With r2SCAN, we obtain for an O atom (bonded to 4 Zn; 2.81 Å from the defect) at an O vacancy holding one H (charge -1; as H on metal; the missing O was bonded to 2 Ga and 2 Zn; nearest metals Ga at 1.8 Å, Ga at 2.2 Å, Zn at 2.4 Å, Zn at 2.6 Å and Zn at 2.9 Å) in amorphous In-Ga-Zn oxide (In:Ga:Zn = 1:3:6) (remark: not checked against measurements; a learned potential made the glass; metals trap two of the electrons, and in HSE06 such forms are almost never as stable as charge +1; without the cell's charged background, about 0.2 eV higher per unit of positive charge; with the core hole its sign may differ) a ΔE_B(O 1s, initial state) with respect to the pristine-film O average of -0.55 eV and an initial-state chemical shift of the O 1s XPS binding energy from the same atom's defect-free value of 0.03 eV.
Calculations on an O atom (bonded to 2 In and 1 Ga; 3.10 Å from the defect) at an O vacancy (charge 0; the missing O was bonded to 2 In and 1 Ga; nearest metals Ga at 1.5 Å, In at 1.8 Å, In at 2.5 Å, Ga at 3.4 Å and Zn at 3.5 Å) in amorphous In-Ga-Zn oxide (In:Ga:Zn = 3:1:2) with r2SCAN (remark: not checked against measurements; a learned potential made the glass; with the core hole its sign may differ) yield a ΔE_B(O 1s, initial state) with respect to the pristine-film O average of -0.35 eV and an initial-state chemical shift of the O 1s XPS binding energy from the same atom's defect-free value of 0.10 eV.
With r2SCAN, we obtain for an O atom (bonded to 1 In and 2 Ga; 3.83 Å from the defect) at interstitial H (charge +1; as a hydroxyl; nearest metals In at 2.6 Å, Zn at 2.6 Å, Ga at 2.7 Å, In at 2.8 Å and Zn at 2.8 Å) in low-density a-InGaZnO₄ model with ρ = 5.24 g·cm⁻³ (remark: not checked against measurements; a learned potential made the glass; without the cell's charged background, about 0.2 eV higher per unit of positive charge; with the core hole its sign may differ) a ΔE_B(O 1s, initial state) with respect to the pristine-film O average of 0.13 eV and an initial-state chemical shift of the O 1s XPS binding energy from the same atom's defect-free value of 0.16 eV.
Calculations on an O atom (bonded to 2 In, 1 Ga and 1 Zn; 3.95 Å from the defect) at interstitial H (charge -1; as a hydroxyl; nearest metals Zn at 2.3 Å, Ga at 2.4 Å, Zn at 2.9 Å, In at 2.9 Å and Ga at 3.0 Å) in In-Ga-Zn oxide (amorphous, 1:2:1 metal atomic ratio) with r2SCAN (remark: not checked against measurements; a learned potential made the glass; metals trap two of the electrons, and in HSE06 such forms are almost never as stable as charge +1; includes a lasting rearrangement of the glass; without the cell's charged background, about 0.2 eV higher per unit of positive charge; with the core hole its sign may differ) yield a ΔE_B(O 1s, initial state) with respect to the pristine-film O average of 0.45 eV and an initial-state chemical shift of the O 1s XPS binding energy from the same atom's defect-free value of 0.04 eV.
With r2SCAN, we obtain for an O atom (of a hydroxyl; neighbours In at 2.22 Å (which has 6 O), In at 2.28 Å (5 O), In at 2.30 Å (5 O); H at 1.007 Å; 1.01 Å from the defect) at interstitial H (charge +1; as a hydroxyl; nearest metals In at 2.7 Å, Ga at 2.7 Å, In at 2.7 Å, In at 2.8 Å and In at 2.9 Å) in amorphous In-Ga-Zn oxide (In:Ga:Zn = 4:1:1) (remark: not checked against measurements; a learned potential made the glass; without the cell's charged background, about 0.2 eV higher per unit of positive charge; with the core hole its sign may differ) a ΔE_B(O 1s, initial state) with respect to the pristine-film O average of 1.35 eV and an initial-state chemical shift of the O 1s XPS binding energy from the same atom's defect-free value of 1.50 eV.
Calculations on an O atom (bonded to 3 In; 2.72 Å from the defect) at interstitial H (charge -1; as H on metal; nearest metals In at 2.0 Å, In at 2.0 Å, In at 2.8 Å, In at 2.9 Å and In at 3.0 Å) in In-Ga-Zn oxide (amorphous, 3:1:1 metal atomic ratio) with r2SCAN (remark: not checked against measurements; a learned potential made the glass; usually not the lowest form at this charge; includes a lasting rearrangement of the glass; without the cell's charged background, about 0.2 eV higher per unit of positive charge; with the core hole its sign may differ) yield a ΔE_B(O 1s, initial state) with respect to the pristine-film O average of -0.68 eV and an initial-state chemical shift of the O 1s XPS binding energy from the same atom's defect-free value of -0.01 eV.
With r2SCAN, we obtain for an O atom (bonded to 1 In and 3 Zn; 3.00 Å from the defect) at interstitial H (charge -1; as H on metal; nearest metals In at 1.8 Å, In at 1.9 Å, Zn at 2.2 Å, Zn at 2.9 Å and Zn at 3.2 Å) in In-Ga-Zn oxide (amorphous, 1:1:2 metal atomic ratio) (remark: not checked against measurements; a learned potential made the glass; usually not the lowest form at this charge; includes a lasting rearrangement of the glass; without the cell's charged background, about 0.2 eV higher per unit of positive charge; with the core hole its sign may differ) a ΔE_B(O 1s, initial state) with respect to the pristine-film O average of -0.06 eV and an initial-state chemical shift of the O 1s XPS binding energy from the same atom's defect-free value of 0.03 eV.
Calculations on an O atom (neighbours Ga at 1.97 Å (which has 6 O), In at 2.10 Å (6 O), In at 2.11 Å (6 O), In at 2.40 Å (5 O)) in In-Ga-Zn oxide (amorphous, 5:1:3 metal atomic ratio) (defect-free, quenched sample 4) with r2SCAN (remark: not checked against measurements; a learned potential made the glass) yield a ΔE_B(O 1s, initial state) with respect to the pristine-film O average of -0.23 eV.
Calculations on an O atom (bonded to 3 In; to 4 In without the defect; 2.94 Å from the defect) at interstitial H (charge -1; as a hydroxyl; nearest metals In at 2.6 Å, In at 2.8 Å, Zn at 2.8 Å, In at 2.9 Å and Zn at 3.0 Å) in In-Ga-Zn oxide (amorphous, 4:2:3 metal atomic ratio) with r2SCAN (remark: not checked against measurements; a learned potential made the glass; it may ionize in a larger cell; metals trap two of the electrons, and in HSE06 such forms are almost never as stable as charge +1; without the cell's charged background, about 0.2 eV higher per unit of positive charge; with the core hole its sign may differ) yield a ΔE_B(O 1s, initial state) with respect to the pristine-film O average of -1.00 eV and an initial-state chemical shift of the O 1s XPS binding energy from the same atom's defect-free value of -0.83 eV.
Calculations on an O atom (bonded to 1 In, 1 Ga and 1 Zn; 3.99 Å from the defect) at an O vacancy holding two H (charge 0; as two H on metals; the missing O was bonded to 1 In and 2 Zn; nearest metals Zn at 2.2 Å, In at 2.2 Å, Zn at 2.4 Å, In at 2.9 Å and Zn at 3.2 Å) in In-Ga-Zn oxide (amorphous, 2:1:3 metal atomic ratio) with r2SCAN (remark: not checked against measurements; a learned potential made the glass; with the core hole its sign may differ) yield a ΔE_B(O 1s, initial state) with respect to the pristine-film O average of 0.10 eV and an initial-state chemical shift of the O 1s XPS binding energy from the same atom's defect-free value of 0.05 eV.
With r2SCAN, we obtain for an O atom (bonded to 1 Ga and 3 Zn; 3.82 Å from the defect) at interstitial H (charge -1; as a hydroxyl; nearest metals Ga at 2.3 Å, Zn at 2.5 Å, Zn at 2.8 Å, Zn at 2.9 Å and Zn at 3.0 Å) in gallium zinc oxide (amorphous, 1 Ga per 1 Zn) (remark: not checked against measurements; a learned potential made the glass; metals trap two of the electrons, and in HSE06 such forms are almost never as stable as charge +1; includes a lasting rearrangement of the glass; without the cell's charged background, about 0.2 eV higher per unit of positive charge; with the core hole its sign may differ) a ΔE_B(O 1s, initial state) with respect to the pristine-film O average of 0.52 eV and an initial-state chemical shift of the O 1s XPS binding energy from the same atom's defect-free value of 0.16 eV.
Calculations on an O atom (bonded to 2 In and 2 Zn; 3.89 Å from the defect) at an O vacancy (charge +2; the missing O was bonded to 2 In and 1 Ga; nearest metals In at 2.2 Å, Ga at 2.7 Å, Zn at 2.7 Å, In at 2.7 Å and Zn at 3.0 Å) in In-Ga-Zn oxide (amorphous, 2:1:1 metal atomic ratio) with r2SCAN (remark: not checked against measurements; a learned potential made the glass; without the cell's charged background, about 0.2 eV higher per unit of positive charge; with the core hole its sign may differ) yield a ΔE_B(O 1s, initial state) with respect to the pristine-film O average of -0.19 eV and an initial-state chemical shift of the O 1s XPS binding energy from the same atom's defect-free value of 0.25 eV.
With r2SCAN, we obtain for an O atom (bonded to 2 Ga and 1 Zn; 3.44 Å from the defect) at interstitial H (charge -1; as a hydroxyl; nearest metals Zn at 2.4 Å, Zn at 2.5 Å, Zn at 2.8 Å, In at 2.9 Å and Ga at 2.9 Å) in In-Ga-Zn oxide (amorphous, 1:3:2 metal atomic ratio) (remark: not checked against measurements; a learned potential made the glass; metals trap two of the electrons, and in HSE06 such forms are almost never as stable as charge +1; without the cell's charged background, about 0.2 eV higher per unit of positive charge; with the core hole its sign may differ) a ΔE_B(O 1s, initial state) with respect to the pristine-film O average of 0.27 eV and an initial-state chemical shift of the O 1s XPS binding energy from the same atom's defect-free value of -0.08 eV.
With r2SCAN, we obtain for an O atom (bonded to 1 In and 3 Zn; 3.11 Å from the defect) at an O vacancy holding one H (charge -1; as H on metal; the missing O was bonded to 1 In and 3 Zn; nearest metals Zn at 1.8 Å, Zn at 2.1 Å, In at 2.2 Å, Zn at 2.4 Å and Zn at 3.3 Å) in indium zinc oxide (amorphous, 1 In per 1 Zn) (remark: not checked against measurements; a learned potential made the glass; it may ionize in a larger cell; metals trap two of the electrons, and in HSE06 such forms are almost never as stable as charge +1; without the cell's charged background, about 0.2 eV higher per unit of positive charge; with the core hole its sign may differ) a ΔE_B(O 1s, initial state) with respect to the pristine-film O average of 0.00 eV and an initial-state chemical shift of the O 1s XPS binding energy from the same atom's defect-free value of -0.01 eV.
With r2SCAN, we obtain for an O atom (neighbours Zn at 2.02 Å (which has 5 O), Zn at 2.05 Å (5 O), In at 2.20 Å (6 O), In at 2.26 Å (5 O)) in amorphous In-Zn oxide (In:Zn = 1:5) (defect-free, quenched sample 2) (remark: not checked against measurements; a learned potential made the glass) a ΔE_B(O 1s, initial state) with respect to the pristine-film O average of -0.13 eV.
Calculations on an O atom (bonded to 4 Ga; 2.92 Å from the defect) at interstitial H (charge -1; as H on metal; nearest metals Ga at 1.5 Å, Ga at 2.9 Å, Ga at 2.9 Å, Ga at 3.0 Å and Ga at 3.0 Å) in Ga₂O₃ with an amorphous structure with r2SCAN (remark: not checked against measurements; a learned potential made the glass; usually not the lowest form at this charge; includes a lasting rearrangement of the glass; without the cell's charged background, about 0.2 eV higher per unit of positive charge; with the core hole its sign may differ) yield a ΔE_B(O 1s, initial state) with respect to the pristine-film O average of 0.44 eV and an initial-state chemical shift of the O 1s XPS binding energy from the same atom's defect-free value of 0.03 eV.
With r2SCAN, we obtain for an O atom (bonded to 3 Ga; 3.73 Å from the defect) at an O vacancy (charge +2; the missing O was bonded to 1 In and 2 Ga; nearest metals Ga at 2.2 Å, In at 2.3 Å, Ga at 2.4 Å, Ga at 3.4 Å and Zn at 3.5 Å) in In-Ga-Zn oxide (amorphous, 2:3:1 metal atomic ratio) (remark: not checked against measurements; a learned potential made the glass; without the cell's charged background, about 0.2 eV higher per unit of positive charge; with the core hole its sign may differ) a ΔE_B(O 1s, initial state) with respect to the pristine-film O average of -0.74 eV and an initial-state chemical shift of the O 1s XPS binding energy from the same atom's defect-free value of 0.10 eV.
With r2SCAN, we obtain for an O atom (bonded to 4 In; 3.61 Å from the defect) at an O vacancy (charge +2; the missing O was bonded to 4 In; nearest metals In at 2.0 Å, In at 2.2 Å, In at 2.3 Å, In at 3.0 Å and Ga at 3.2 Å) in indium gallium oxide (amorphous, 3 In per 1 Ga) (remark: not checked against measurements; a learned potential made the glass; without the cell's charged background, about 0.2 eV higher per unit of positive charge; with the core hole its sign may differ) a ΔE_B(O 1s, initial state) with respect to the pristine-film O average of 0.76 eV and an initial-state chemical shift of the O 1s XPS binding energy from the same atom's defect-free value of 0.24 eV.
Calculations on an O atom (bonded to 1 In and 2 Ga; 3.22 Å from the defect) at interstitial H (charge +1; as a hydroxyl; nearest metals Ga at 2.4 Å, Ga at 2.5 Å, In at 2.6 Å, In at 2.9 Å and In at 3.1 Å) in indium gallium oxide (amorphous, 1 In per 2 Ga) with r2SCAN (remark: not checked against measurements; a learned potential made the glass; without the cell's charged background, about 0.2 eV higher per unit of positive charge; with the core hole its sign may differ) yield a ΔE_B(O 1s, initial state) with respect to the pristine-film O average of -0.18 eV and an initial-state chemical shift of the O 1s XPS binding energy from the same atom's defect-free value of -0.17 eV.
Calculations on an O atom (bonded to 3 In and 1 Ga; 2.72 Å from the defect) at an O vacancy (charge 0; the missing O was bonded to 2 In and 2 Ga; nearest metals In at 1.9 Å, Ga at 2.2 Å, In at 2.3 Å, Ga at 2.4 Å and In at 2.9 Å) in amorphous In-Ga-Zn oxide (In:Ga:Zn = 3:2:1) with r2SCAN (remark: not checked against measurements; a learned potential made the glass; with the core hole its sign may differ) yield a ΔE_B(O 1s, initial state) with respect to the pristine-film O average of 0.78 eV and an initial-state chemical shift of the O 1s XPS binding energy from the same atom's defect-free value of 0.11 eV.
Calculations on an O atom (bonded to 4 In; 2.56 Å from the defect) at an O vacancy (charge +2; the missing O was bonded to 4 In; nearest metals In at 2.2 Å, In at 2.5 Å, In at 2.6 Å, In at 2.6 Å and In at 3.7 Å) in amorphous In-Ga-Zn oxide (In:Ga:Zn = 10:1:1) with r2SCAN (remark: not checked against measurements; a learned potential made the glass; without the cell's charged background, about 0.2 eV higher per unit of positive charge; with the core hole its sign may differ) yield a ΔE_B(O 1s, initial state) with respect to the pristine-film O average of 0.51 eV and an initial-state chemical shift of the O 1s XPS binding energy from the same atom's defect-free value of 0.48 eV.
Calculations on an O atom (bonded to 2 In and 1 Ga; 3.31 Å from the defect) at interstitial H (charge -1; as H on metal; nearest metals Zn at 1.6 Å, In at 2.3 Å, In at 2.6 Å, Ga at 3.4 Å and In at 3.6 Å) in In-Ga-Zn oxide (amorphous, 2:2:1 metal atomic ratio) with r2SCAN (remark: not checked against measurements; a learned potential made the glass; usually not the lowest form at this charge; without the cell's charged background, about 0.2 eV higher per unit of positive charge; with the core hole its sign may differ) yield a ΔE_B(O 1s, initial state) with respect to the pristine-film O average of 0.33 eV and an initial-state chemical shift of the O 1s XPS binding energy from the same atom's defect-free value of 0.02 eV.
With r2SCAN, we obtain for an O atom (bonded to 1 In, 1 Ga and 2 Zn; 3.20 Å from the defect) at interstitial H (charge +1; as a hydroxyl; nearest metals In at 2.5 Å, Zn at 2.7 Å, In at 2.8 Å, Ga at 2.9 Å and In at 3.1 Å) in In-Ga-Zn oxide (amorphous, 2:1:2 metal atomic ratio) (remark: not checked against measurements; a learned potential made the glass; without the cell's charged background, about 0.2 eV higher per unit of positive charge; with the core hole its sign may differ) a ΔE_B(O 1s, initial state) with respect to the pristine-film O average of 0.26 eV and an initial-state chemical shift of the O 1s XPS binding energy from the same atom's defect-free value of 0.06 eV.
With r2SCAN, we obtain for an O atom (bonded to 4 In; 3.17 Å from the defect) at an O vacancy holding one H (charge +1; as H on metal; the missing O was bonded to 3 In; nearest metals In at 2.0 Å, In at 2.2 Å, In at 2.5 Å, In at 3.2 Å and In at 3.7 Å) in In₂O₃ with an amorphous structure (remark: not checked against measurements; a learned potential made the glass; without the cell's charged background, about 0.2 eV higher per unit of positive charge; with the core hole its sign may differ) a ΔE_B(O 1s, initial state) with respect to the pristine-film O average of 0.27 eV and an initial-state chemical shift of the O 1s XPS binding energy from the same atom's defect-free value of 0.03 eV.
With r2SCAN, we obtain for an O atom (bonded to 2 In and 2 Zn; 3.61 Å from the defect) at interstitial H (charge -1; as a hydroxyl; nearest metals Ga at 2.5 Å, Zn at 2.6 Å, Zn at 2.6 Å, In at 2.6 Å and Zn at 2.7 Å) in In-Ga-Zn oxide (amorphous, 1:1:4 metal atomic ratio) (remark: not checked against measurements; a learned potential made the glass; it may ionize in a larger cell; metals trap two of the electrons, and in HSE06 such forms are almost never as stable as charge +1; without the cell's charged background, about 0.2 eV higher per unit of positive charge; with the core hole its sign may differ) a ΔE_B(O 1s, initial state) with respect to the pristine-film O average of 0.70 eV and an initial-state chemical shift of the O 1s XPS binding energy from the same atom's defect-free value of 0.08 eV.
With r2SCAN, we obtain for an O atom (bonded to 3 Ga; 3.99 Å from the defect) at interstitial H (charge -1; as H on metal; nearest metals Ga at 1.6 Å, Ga at 2.1 Å, Ga at 2.9 Å, Zn at 3.1 Å and Zn at 3.2 Å) in gallium zinc oxide (amorphous, 2 Ga per 1 Zn) (remark: not checked against measurements; a learned potential made the glass; usually not the lowest form at this charge; includes a lasting rearrangement of the glass; without the cell's charged background, about 0.2 eV higher per unit of positive charge; with the core hole its sign may differ) a ΔE_B(O 1s, initial state) with respect to the pristine-film O average of 0.09 eV and an initial-state chemical shift of the O 1s XPS binding energy from the same atom's defect-free value of -0.21 eV.
With r2SCAN, we obtain for an O atom (bonded to 3 In and 1 Ga; 2.98 Å from the defect) at interstitial H (charge -1; as H on metal; nearest metals Ga at 1.7 Å, In at 2.0 Å, Ga at 3.3 Å, In at 3.3 Å and In at 3.4 Å) in indium gallium oxide (amorphous, 1 In per 1 Ga) (remark: not checked against measurements; a learned potential made the glass; usually not the lowest form at this charge; without the cell's charged background, about 0.2 eV higher per unit of positive charge; with the core hole its sign may differ) a ΔE_B(O 1s, initial state) with respect to the pristine-film O average of 0.45 eV and an initial-state chemical shift of the O 1s XPS binding energy from the same atom's defect-free value of -0.20 eV.